| compound | case | theory | remark | result |
|---|---|---|---|---|
| CH3CH(CH3)OH* → CH3CH(CH3)O* + H* on acac-precovered Ir(111) (3.1 acac/nm²) | 1.61 nm² cell, acac: acetylacetonate | harmonic transition-state theory on optB88-vdW//rev-vdW-DF2 | the same calculation in rev-vdW-DF2 missed its lab check on clean surfaces' barriers; the layer has a lower arrangement that the search missed; the search may have missed a lower arrangement of the layer; may be too fast, as any rise to the separated fragments isn't counted | log10 kf(200 °C) in s⁻¹ 3.8; log10 kf(300 °C) in s⁻¹ 5.3; log10 kf(400 °C) in s⁻¹ 6.4; log10 of the reactive sticking probability at 300 °C, assuming no blocking by the layer -8.4 |
| CH3CH2I* dissociation to CH2CH2I* + H* on Br/Mo(110) with 5.3 Br atoms/nm² | 1.12 nm² of surface per periodic cell | harmonic transition-state theory on rev-vdW-DF2 | this method missed its lab check on clean surfaces' barriers; the layer rearranges into a higher form than its reference, and a lower one may exist; the saddle is mainly another motion than the bond's breaking; further bonds break past the saddle | log10 kf(200 °C) in s⁻¹ 10.4; log10 kf(300 °C) in s⁻¹ 10.8; log10 kf(400 °C) in s⁻¹ 11.2 |
| reaction Ru(C6H6)(tmm)* → Ru(tmm)* + C6H6* on Ru(0001) precovered with 10.1 H per nm² | 1.59 nm² cell, tmm: trimethylenemethane | harmonic transition-state theory on optB88-vdW//rev-vdW-DF2 | the same calculation in rev-vdW-DF2 missed its lab check on clean surfaces' barriers; the search may have missed a lower arrangement of the layer; DFT didn't follow the whole path; may be too fast, as any rise to the separated fragments isn't counted | log10 kf(200 °C) in s⁻¹ 2.5; log10 kf(300 °C) in s⁻¹ 4.3; log10 kf(400 °C) in s⁻¹ 5.5 |
| the reaction Rh(MeCp)(chd)* → Rh(cyclo[C(CH2)CHCHCHCH])(chd)* + H* on Rh(100) | chd: 1,3-cyclohexadiene | harmonic transition-state theory on r2SCAN+rVV10//rev-vdW-DF2 | the same calculation in rev-vdW-DF2 missed its lab check on barriers; an adsorbed state has a lower form, perhaps behind a barrier | log10 kf(200 °C) in s⁻¹ 10.4; log10 kf(300 °C) in s⁻¹ 10.8; log10 kf(400 °C) in s⁻¹ 11.1 |